DFT results

Formula  Space group  Case  Theory  me* [m_0]
YSc4InN6  Cm  -3% uniaxial strain along [010]  r²SCAN  0.32
K6TaNbO16  C2  (001) plane strained biaxially by -3%  GGA-PBE  3.78